Task: estimate the a collision-limit estimate on r²SCAN-D4//PBE0-D3(BJ) result for the gas-phase reaction CoCp(C4H6) → CoCp + butadiene (C4H6: butadiene) (remark: not checked against measurements).
Answer: upper bound on log10(k∞/s⁻¹) at 200 °C -13.8, upper bound on log10(k∞/s⁻¹) at 300 °C -7.9 and upper bound on log10(k∞/s⁻¹) at 400 °C -3.7

Task: estimate the a collision-limit estimate on PBE0-D3(BJ) result for the gas-phase reaction GaH3(C2H4) → GaH3 + C2H4 (remark: not checked against measurements; a ligand is only loosely held).
Answer: upper bound on log10(k∞/s⁻¹) at 200 °C 11.7, upper bound on log10(k∞/s⁻¹) at 300 °C 12.5 and upper bound on log10(k∞/s⁻¹) at 400 °C 12.9